Computed values

Formula & Theory & Remark & Static dielectric constant ε0 \\
\hline
a-Si0.51Y0.19Mg0.18B0.12O1.253N0.275 & DFT (r2SCAN) & a learned potential made the glass & 8.83 \\